Calculated properties

Within DFT-PBEsol, Fe3CoNi6 (P21/m) is found to have a bulk elastic modulus of 221 GPa.
Al6As5Se (C2/m) was studied in DFT-r2SCAN, where its bulk elastic modulus equals 90 GPa.
tetragonal ordered Hf<sub>0.5</sub>Ti<sub>0.5</sub>Ag (P4mm, no. 99) was studied in PET-OMAD-S (machine-learned potential), where its bulk elastic modulus equals 122 GPa.
LuBiO2 (R-3m) was studied in vdW-DF-cx, where its bulk elastic modulus equals 115 GPa.
Within DFT-HSE06, tetragonal cesium lithium cadmium telluride CsLiCdTe<sub>2</sub> (I-4m2, no. 119) is found to have a bulk elastic modulus of 18 GPa.
Within DFT-r2SCAN, NbCoSi (F-43m) is found to have a bulk elastic modulus of 207 GPa.
orthorhombic hafnium platinum silicide Hf<sub>2</sub>PtSi<sub>3</sub> (Fmmm, no. 69) was studied in PET-OMat-S (machine-learned potential), where its bulk elastic modulus equals 157 GPa.
Within PET-OMat-S (machine-learned potential), triclinic SnPbSi<sub>8</sub>Ge<sub>8</sub>C<sub>2</sub> (P1, no. 1) is found to have a bulk elastic modulus of 74 GPa.
Within MACE-MPA-0 (machine-learned potential), tetragonal silver arsenide Ag<sub>8</sub>As (I4/mmm, no. 139) is found to have a bulk elastic modulus of 82 GPa.
Within revPBE0, monoclinic calcium magnesium mercury oxide Ca<sub>2</sub>MgHg<sub>3</sub>O<sub>6</sub> (C2/m, no. 12) is found to have a bulk elastic modulus of 75 GPa.
trigonal vanadium molybdenum carbide VMoC (P3m1, no. 156) was studied in DFT-HSE06, where its bulk elastic modulus equals 279 GPa.
trigonal hafnium platinum oxide HfPt<sub>2</sub>O<sub>6</sub> (P-31m, no. 162) was studied in SevenNet-0 (machine-learned potential), where its bulk elastic modulus equals 197 GPa.
monoclinic HfZr<sub>3</sub>Ni<sub>2</sub>Ge<sub>2</sub>Si<sub>2</sub> (Cm, no. 8) was studied in SevenNet-l3i5 (machine-learned potential), where its bulk elastic modulus equals 152 GPa.
orthorhombic Fe<sub>4</sub>PdNi<sub>5</sub> intermetallic (Pmmm, no. 47) was studied in SevenNet-l3i5 (machine-learned potential), where its bulk elastic modulus equals 217 GPa.
Sc8Sn3GeN2 (Amm2) was studied in PET-MAD-S 1.6 (machine-learned potential), where its bulk elastic modulus equals 84 GPa.
Within PET-OMat-S (machine-learned potential), Fe2Ga8AlIn (I4/m) is found to have a bulk elastic modulus of 77 GPa.